DFT results

With ωB97M-V/SMD//B3LYP-D4, we obtain for the intermediate in the aqueous cleavage of the Al-N bond of Al(OH)2(H2O)-NH2 (a cluster model of AlN) by HCl (3 further explicit waters, etchant at 1 mol/L, its parts already together, a path on which the metal first binds the new group; at this point: with the bond whole and a new group other than water on the metal) a Al-N Wiberg bond order (bond to the leaving group) of 0.36, an intrinsic atomic orbital charge on the central Al of 1.35 e, an intrinsic atomic orbital charge on the leaving N of -0.80 e and a Al-Cl Wiberg bond order (new bond) of 0.69.
With ωB97M-V/SMD//B3LYP-D4, we obtain for the 1st TS of Al-N scission in AlN wet etching (etchant HBr, water solvent, cluster model Al(OH)₂(H₂O)-NH₂) (3 further explicit waters, etchant at 1 mol/L, its parts already together, a path on which the metal first binds the new group; at this point: Al-Br forms and H transfer) a Al-N Wiberg bond order (bond to the leaving group) of 0.42, an intrinsic atomic orbital charge on the central Al of 1.53 e, an intrinsic atomic orbital charge on the leaving N of -0.83 e and a Al-Br Wiberg bond order (forming bond) of 0.16.